orthorhombic perovskite YInO3, shear strain of +2.25% between the [001] and [010] directions
functional: DFT-PBEsol
total (electronic + ionic) dielectric constant: 42.9
measured: unstrained YInO3 (hexagonal, P63cm): static permittivity 10 (298 K, impedance analysis)

h-BN (space group P63/mmc)
functional: rev-vdW-DF2
remark: doubtful: the differences between the cells may be largely numerical noise or rounding
softest optical mode frequency at q = 0 (negative if unstable): 87.07 cm⁻¹

Nb4Au (space group Fmmm)
functional: DFT-PBEsol
average DOS within approximately ±0.2 eV of the Fermi level: 0.873 states/eV per atom
VRH shear modulus G: 48.42 GPa
VRH Young's modulus: 133.8 GPa
Voigt-Reuss-Hill Poisson ratio ν_VRH: 0.382
longitudinal wave speed c_L in a polycrystal: 4.813 km s⁻¹
transverse elastic wave velocity in the polycrystal: 2.107 km s⁻¹

N1 O2 (space group P-1), under 8 GPa
functional: optPBE-vdW
theoretical bandgap energy: 1.90 eV

Ta3Cr2 (space group I4/mmm)
functional: hybrid DFT (HSE06)
volume per atom: 15.3 Å³/atom

C1 Hf2 Mg1 (space group R3m)
functional: optB88-vdW
volume per atom: 18.2 Å³/atom

K3 P1 (space group P6/mmm)
functional: hybrid DFT (HSE06)
remark: doubtful: it includes the strain energy of another functional's geometry
ΔH_f: -0.19 eV per atom

AuCuSi (space group F-43m)
functional: DFT-PBEsol
θ_D from elastic constants: 236.0 K

N1 O1 P1 (space group I212121), biaxially strained by -3% in the (010) plane, cell otherwise fixed
functional: HSE06+BSE
exciton binding energy (lowest direct state): 0.966 eV
lowest bright exciton energy: 6.177 eV
refractive index at 589 nm including excitonic effects: 1.895

Ag2 Al1 Cu1 (space group P4mm)
functional: MS-B86bl
volume per atom: 15.1 Å³/atom

ordered Hg0.2Zn0.8S0.8Te0.2 (space group R3m)
functional: DFT (r2SCAN)
softest optical mode frequency at q = 0 (negative if unstable): 26.09 cm⁻¹

Li1 Na1 S1 Se1 Zn1 (space group Cm)
functional: DFT-PBEsol
mean interatomic distance between selenium and its 4 nearest neighbouring atoms: 2.490 Å
mean interatomic distance between sulfur and its 4 nearest neighbouring atoms: 2.402 Å

B3 C1 Co8 (space group P422)
functional: SevenNet-l3i5 (machine-learned potential)
volume per atom: 8.6 Å³/atom

CoNiAg (space group I4mm)
functional: DFT-PBEsol
remark: without LO-TO splitting
ω_max(Γ): 265 cm⁻¹

Al3 Nb2 Ru1 (space group P63/mmc)
functional: DFT-PBEsol
volume per atom: 15.2 Å³/atom

MgLiCuSnS4 (space group I-4), +1% biaxial strain in the (001) plane
functional: DFT-PBEsol
softest optical mode frequency at q = 0 (negative if unstable): 80.48 cm⁻¹